First-principles data

compound & system & method & remark & Zn 2p3/2 BE shift from the substrate signal [eV] \\
\hline
ZnO(0001) (wurtzite, hydroxylated, 5.6 bridging OH/nm²) & surface Zn atom (bonded to 3 O, and to N of the adsorbate; 1.3 Å below the adsorbate-free surface's top heavy atom; one of 3 alike) beside the adsorbed product of the step OH* + N2H4 → NHNH2* + H2O, coverage 0.92 per nm² & PBEsol ΔSCF on r2SCAN+rVV10 geometries & the slab has an unscreened polarization field; the slab's own field lowers the top's lines by roughly 0.2 eV against the substrate's; the product may have lower forms & 0.15 \\